Computed values

formula & space group & method & remark & result \\
\hline
YInTeS & No. 160 & r2SCAN+rVV10 & - & energy above hull (E$_{hull}$) 113 meV atom⁻¹; crystal binding energy relative to isolated atoms 4.50 eV per atom; ρ 5.07 g/cm³; formation energy per atom including spin-orbit coupling -1.352 eV per atom \\
TlPb$_2$CeBr$_8$ & No. 10 & HSE06 & - & computed smallest direct band-gap energy E$_g$,dir 3.85 eV \\
KNpO$_3$ & No. 62 & r2SCAN+U & - & nearest-neighbour bond length d(Np–O) 2.01 Å; nearest-neighbour bond length d(K–O) 2.91 Å \\
CoPd$_3$Te$_8$ & No. 12 & r2SCAN+rVV10 & - & real part ε$_1$ of the complex permittivity for 633 nm light -13; imaginary relative permittivity (2nk) at 633 nm 24 \\
Y$_2$ScRu & No. 62 & r2SCAN & - & V$_{zz}$(Y) -5.42 ×10²¹ V/m²; EFG asymmetry parameter η at the Y site 0.90; V$_{zz}$(Sc) -2.96 ×10²¹ V/m²; EFG asymmetry parameter η at the Sc site 0.01; magnitude of the Sc quadrupole coupling constant 15.7 MHz; highest Sc NQR frequency 3.37 MHz \\
CoNiB & No. 69 & r2SCAN & - & resistivity × MFP, worst axis 18.6 ×10⁻¹⁶ Ω m² \\
CaGe & No. 63 & r2SCAN & - & nearest-neighbour spacing d(Ge–Ge) 2.54 Å; nearest-neighbour bond length d(Ca–Ge) 3.10 Å \\
Na$_3$POS$_3$ & No. 36 & r2SCAN shifted to the HSE06 gap & - & refractive index extrapolated to infinite wavelength 1.88; clamped-ion dielectric permittivity ε(∞) 3.55; refractive index at 589 nm 1.93; double refraction at long wavelengths 0.154; double refraction for 589 nm light 0.177; Abbe's number 25 \\
EuSiF$_6$ & No. 166 & r2SCAN & - & μ_0M_s 0.87 T \\
Sb$_2$AsP & No. 6 & r2SCAN+rVV10 & - & real part ε$_1$ of the complex permittivity for 633 nm light 2.5; imaginary relative permittivity (2nk) at 633 nm 36 \\
VWMo & No. 12 & r2SCAN & metallic, and in good metals electrons carry most of the heat & bulk modulus divided by modulus of rigidity 2.51; longitudinal wave velocity 5.73 km/s; transverse wave speed c$_T$ 2.92 km/s; Debye sound velocity v$_D$ 3.27 km/s; characteristic Debye temperature Θ 396 K; minimum phonon thermal conductivity 1.1 W/(m K) \\
DyHoNBr$_3$ & No. 12 & r2SCAN+rVV10 & - & average Bader volume of Dy 15.6 Å³; average Bader volume of Ho 15.1 Å³; average Bader volume of N 17.0 Å³; average Bader volume of Br 34.1 Å³ \\
La$_4$Re$_6$O$_{19}$ & No. 197 & r2SCAN & - & number of electrons in occupied 5d states per La atom 1.0; centre of gravity of the occupied La 5d states with respect to the Fermi energy -5.38 eV; number of electrons in occupied 4f states per La atom 0.2; centre of gravity of the occupied La 4f states with respect to the Fermi energy -4.15 eV; number of electrons in occupied 5d states per Re atom 4.5; centre of gravity of the occupied Re 5d states with respect to the Fermi energy -5.15 eV \\
Mg6AgAu5 & Cmmm & r2SCAN & - & partial DOS of Ag 4d states at E$_F$ per eV and Ag atom 0.026; partial DOS of Au 5d states at E$_F$ per eV and Au atom 0.043 \\
Sc$_2$PdB$_6$ & No. 55 & r2SCAN & - & optical absorption per unit volume of a small spherical particle in water between 400 and 700 nm 16 μm²/μm³; optical absorption per unit volume of a small spherical particle in water between 700 and 1350 nm 7.5 μm²/μm³ \\
YAm$_4$O$_9$ & No. 44 & r2SCAN & - & magnetization M 1.50 Bohr magnetons per atom \\
ZrSnSe$_2$S$_2$ & No. 31 & r2SCAN+rVV10 & - & effective mass of electrons 0.55 mₑ \\
Ba$_2$ScGaTe$_5$ & No. 36 & r2SCAN+rVV10 & - & number of electrons in occupied 4p states per Ga atom 1.9; number of electrons in occupied 5s states per Te atom 1.8; Te 5s-band center vs. VBM (occupied states) -10.36 eV; number of electrons in occupied 5p states per Te atom 4.9; Te 5p-band center vs. VBM (occupied states) -1.86 eV \\
VCrMnGa & No. 216 & r2SCAN & - & number of electrons in occupied 4s states per Ga atom 1.2; centre of gravity of the occupied Ga 4s states with respect to the Fermi energy -7.82 eV; number of electrons in occupied 4p states per Ga atom 2.7; centre of gravity of the occupied Ga 4p states with respect to the Fermi energy -3.65 eV \\
MgTeF6 & R-3 & r2SCAN & - & average Bader volume of Mg 4.5 Å³; average Bader volume of Te 13.0 Å³; average Bader volume of F 16.0 Å³ \\
Sr$_3$Au$_4$Bi$_2$ & No. 12 & r2SCAN+rVV10 & - & average imaginary part of the interband relative permittivity (800–2500 nm) 15 \\
RbZnVCl6 & C2 & r2SCAN+U+rVV10 & - & effective mass of holes in the b direction 9.6 mₑ; effective mass of holes at 5° to the a-axis 26 mₑ \\
Sr$_2$Ir$_2$AlSi & No. 99 & r2SCAN & - & nearest-neighbour bond length d(Ir–Si) 2.40 Å; nearest-neighbour bond length d(Ir–Al) 2.49 Å; nearest-neighbour bond length d(Sr–Ir) 3.21 Å; nearest-neighbour bond length d(Sr–Al) 3.26 Å \\
Sc$_2$AgZn$_3$ & No. 25 & r2SCAN & - & real part ε$_1$ of the complex permittivity for 633 nm light -8.2; imaginary relative permittivity (2nk) at 633 nm 11 \\